With r2SCAN+rVV10, we obtain for the reaction Al-O + H2 → Al-H + H-O of one molecule with one Al-O bond in Zr$_{2}$Al$_{2}$O$_{7}$ (amorphous) (at a representative 1.73 Å Al–O bond, with the attacked Al coordinated by 4 O, and the leaving O by 2 Al and 1 Zr at 117° and 130° to that bond) (remark: barely checked against measurements; a learned potential made the glass; other bonds change too; probably about 0.2 eV too low, to judge by coupled cluster on molecules; the search is unsure in glasses with a metal; the attacked bond doesn't fully break) a transition-state energy (relative to the free gas and the empty glass) of 2.25 eV.

With TASK, we obtain for near-interface O interstitial in the o-HfO$_{2}$(100)/a-SiO$_{2}$ stack (1.2 Å inside a-SiO$_{2}$ from interface 1, coordinated by 2 O (q = +2) or by 1 Hf and 1 Si (q = -2)) (remark: one site in one model; a metastable level in HSE06; not converged with the cell's size; the same calculation in HSE06 missed its lab check) a transition level above valence band of orthorhombic HfO2 (-1/-2) of 2.16 eV.

Calculations on chlorine substituting for selenium in 2H-WSe$_{2}$ (P6$_{3}$/mmc) (M$_{tot}$ = 0 μ_B at q = +1, M$_{tot}$ = 1 μ_B at q = 0) with HSE06 yield a transition level above valence band (+1/0) of 1.23 eV and a transition level below conduction band (+1/0) of 0.20 eV.

Calculations on a single Pb adatom on monolayer 1T-SnS2 with rev-vdW-DF2 (remark: the same calculation in r2SCAN+rVV10 missed its lab check on barriers) yield a hopping diffusion barrier in the easiest direction of 0.297 eV.

Calculations on silver substituting for zinc adjacent to the zinc vacancy in wurtzite ZnO (M$_{tot}$ = 2 μ_B at q = +1, M$_{tot}$ = 1 μ_B at q = 0) with HSE06 (remark: the spin is unsure; such energies were too low in their lab check) yield a vertical emission energy if radiative (electron capture at charge +1) of 1.54 eV and a vertical photoionization energy (hole release from charge +1) of 1.00 eV.

With RPBE//rev-vdW-DF2, we obtain for the reaction 2 MoCl5(g) + 10/3 NH3(g) → Mo2N(s) + 7/6 N2(g) + 10 HCl(g) (remark: this method missed its lab check, putting depositions too far uphill) an electronic reaction energy of 3.22 eV, a reaction free energy with each gas at 1 bar (200 °C) of -1.27 eV, a reaction free energy with each gas at 1 bar (300 °C) of -1.99 eV and a reaction free energy with each gas at 1 bar (400 °C) of -2.72 eV.

Calculations on gold substituting for nitrogen in Ta$_{4}$N$_{3}$ (I4/mmm) (rocksalt superstructure with ordered vacancies, minimum over the inequivalent sites) with PBEsol on r2SCAN geometries (remark: not checked against measurements) yield a solution energy (against bulk Au and N2) of 8.47 eV.

With harmonic transition-state theory on r2SCAN+rVV10//rev-vdW-DF2, we obtain for the reaction Ti(N(CH3)2)2Cl2* → Ti(N(CH3)2)2Cl* + Cl* on Al-terminated Al3Ti(110) precovered with 8.6 Cl per nm² (cell cross-section 1.4 nm^2) (remark: the same calculation in rev-vdW-DF2 missed its lab check on clean surfaces' barriers; the surface itself rearranges; the layer rearranges into a higher form than its reference, and a lower one may exist; may include a further rebuilding of the surface; the layer is metastable; only an estimate, as no saddle converged; may be too fast, as any rise to the separated fragments isn't counted) a log10 of the forward rate constant in s⁻¹ (200 °C) of -4.6, a log10 of the forward rate constant in s⁻¹ (300 °C) of -1.7, a log10 of the forward rate constant in s⁻¹ (400 °C) of 0.4 and a log10 of the reaction probability per collision from the gas (300 °C, if the layer doesn't block it) of -14.2.

With r2SCAN+rVV10 on rescaled r2SCAN geometries, we obtain for the Cl–vacancy complex in Au (Fm-3m) (Cl adjacent to 12 Au) (remark: not checked against measurements; the small cell strains the interstitial, raising its energy) a binding energy of interstitial Cl to the vacancy (positive if they attract, without zero-point energy) of 2.72 eV and a binding energy of interstitial Cl to the vacancy (positive if they attract, with zero-point energy from r2SCAN) of 2.74 eV.

Calculations on antimony diffusing interstitially in WSi$_{2}$ (I4/mmm) with optB86b-vdW on r2SCAN geometries (remark: not checked against measurements) yield a migration barrier (within the (001) plane) of 2.80 eV and a upper bound on the migration barrier (in all three dimensions) of 3.74 eV.

With RPBE//rev-vdW-DF2, we obtain for H(ads) on Rh(111) predosed with I to 5.0 atoms per nm² (cell cross-section 1.01 nm^2) (remark: the same calculation in rev-vdW-DF2 missed its lab check on clean surfaces) a formation energy (against H2(g)) of -0.18 eV and a change in adsorption energy from the clean surface (positive if weaker) of 0.20 eV.

With r2SCAN on r2SCAN+rVV10 geometries, we obtain for HfS2 (P-3m1) with Cl on 1.04% of the S sites (3.1×10²⁰ cm⁻³) (bulk layered crystal, periodic array of neutral dopants, at the undoped r2SCAN+rVV10 lattice, no spin-orbit coupling) (remark: not checked against measurements) a band velocity relative to the undoped band's (corrected for the array's band folding, at the Fermi surface) of 0.97, a spectral weight kept by the unfolded band (at the Fermi surface) of 79 %, a share of the band on Cl (at the Fermi surface) of 0.2 % and a share of the band on the replaced atom before doping (at the Fermi surface) of 0.2 %.

Calculations on SnO$_{2}$ (P4$_{2}$/mnm) (rutile-type, [001] shear of (110) planes, otherwise stress-free) with r2SCAN yield a shortest Sn-O distance (among the unstrained crystal's neighbours, at the highest stress) of 1.95 Å and a longest Sn-O distance (among the unstrained crystal's neighbours, at the highest stress) of 2.25 Å.

With BEEF-vdW on rescaled rev-vdW-DF2 geometries, we obtain for O in-diffusion at Si-terminated NiSi$_{2}$(111) (adsorbed oxygen at 5.9 atoms per nm² (3 per cell), only the most loosely bound atom leaving the adlayer, from its most favorable surface site to its most favorable site at most 2.58 Å below the surface) (remark: not checked against measurements; the layer reconstructs the surface, and other reconstructions may be lower; metastable, as a structure with a displaced host atom lies lower; the saddle leads to a state with a displaced host atom; not the effective barrier, as the route passes a lower minimum that would trap the atom) an energy of the saddle point relative to the starting site (without zero-point energy) of 1.09 eV.

Calculations on [TiOCl(H$_{2}$O)$_{4}$]⁺ + H⁺ + e⁻ = [TiCl(OH)(H$_{2}$O)$_{4}$]⁺ (aqueous) with ωB97M-V/C-PCM//B3LYP-D4 with no outer waters (remark: the same calculation in ωB97M-V/SMD missed its lab check) yield a standard reduction potential vs SHE of 0.40 V.

With LAK on r2SCAN geometries, we obtain for a Ga atom (bonded to 4 O and 1 H; to 4 O without the defect; 1.78 Å from the defect) at an O vacancy holding one H (charge -1; as H on metal; the missing O was bonded to 2 Ga and 1 Zn; nearest metals Ga at 1.4 Å, Ga at 1.8 Å, Zn at 2.8 Å, Ga at 3.2 Å and Ga at 3.3 Å) in amorphous Ga-Zn oxide (Ga:Zn = 5:1) (remark: such values missed their lab check; a learned potential made the glass; metals trap two of the electrons) a quadrupole coupling C_Q of ⁷¹Ga of 21.4 MHz.

With rev-vdW-DF2, we obtain for additional Al adatom on Ru(0001) already carrying 13.2 Al atoms/nm² (cell cross-section 1.59 nm^2) (remark: the surface itself rearranges; the search may have missed a lower arrangement of the layer) a shortest bond from adsorbate Al to surface Ru of 2.53 Å and a shortest bond from adsorbate Al to surface Al of 2.70 Å.

With HSE06, we obtain for beryllium substituting for silicon adjacent to titanium substituting for silicon in 4H-SiC (4H polytype, charge 0, spin 1, on the hexagonal site of Si and the quasi-cubic site of Si, about Cs symmetry, nucleus: Be with 4 C at 1.79 to 2.05 Å, part of the defect, 2.04 Å from the atom with the most spin) a net p spin on the atom (in its PAW sphere) of 0.062 electrons.

With r2SCAN+rVV10, we obtain for the reaction Si-N + CH3OH → Si-OCH3 + H-N of one molecule with one Si-N bond in amorphous Si2N2O (at one 1.73 Å bond picked for a low transition state, with the attacked Si bonded to 1 O and 3 N, and the leaving N to 3 Si at angles of 93° and 156° to the bond, at the transition state) (remark: a learned potential made the glass; the attacked bond doesn't fully break; a higher saddle may lie on the way) a Bader charge of the attacked Si of 3.13 e, a Bader charge of the leaving N of -2.17 e, a Bader charge of the molecule's O of -1.35 e and a Bader charge of the transferred H of 0.55 e.

Calculations on Sb on Ta's site in amorphous Ta50Si20N30 (mean over sites) with RPBE on r2SCAN geometries (remark: not checked against measurements; a learned potential made the glass; sites were chosen for an easy hop of the host's atom) yield a barrier to hop into a neighbouring Ta vacancy of 0.33 eV.

With r2SCAN with semicore states, we obtain for an O atom (bonded to 2 In and 2 Zn at 1.99 to 2.43 Å) in amorphous InZnO_x (In/Zn = 1/3) (non-defective cell, melt-quench realization 5) (remark: such values missed their lab check; a learned potential made the glass) a quadrupole coupling C_Q of ¹⁷O of -1.95 MHz.

Calculations on crystalline InGaZnO$_{4}$ (R3m) at a substitutional Te doping level of 1.4×10²¹/cm³ (In-site fraction 11.1%) (Ga/Zn layer-ordered crystal, periodic neutral dopants on C$_{s}$ sites, pristine r2SCAN cell, no SOC) with HSE06 on r2SCAN geometries (remark: this method missed its lab check; another form is close in energy, and other methods may prefer it) yield a theoretical change in the band gap (undoped host with as many electrons in jellium) of -0.130 eV, a rise of the absorption edge (undoped host with as many electrons in jellium) of 1.257 eV, an optical effective mass (undoped host with as many electrons in jellium) of 0.443 m_e and a unscreened plasma energy (undoped host with as many electrons in jellium) of 2.06 eV.

Calculations on the aqueous cleavage of the Si-P bond of SiH2(OH)-PH2 (a cluster model of phosphorus-doped silicon) by F⁻ with NH4⁺ (3 more waters included explicitly, 1 mol dm⁻³ etchant with its components already associated, proceeds associatively) with LC-ωPBE-D3(BJ)/SMD//B3LYP-D4 (remark: this method missed its lab check; in ωB97M-V/SMD it lies below a neighboring minimum, so is no barrier from that side) yield a Gibbs energy of the third transition state relative to the separated reactants (H transfer, 25 °C) of 37.4 kJ/mol.

With HSE06, we obtain for fluorine substituting for oxygen adjacent to zinc substituting for indium in bixbyite In$_{2}$O$_{3}$ (most stable geometry for each charge state) (remark: not checked against measurements) a transition level above valence band (+1/0) of 0.51 eV, a pressure coefficient of the transition level's height above the valence band (+1/0) of 1 meV/GPa and a pressure coefficient of the transition level's depth below the conduction band (+1/0) of 36 meV/GPa.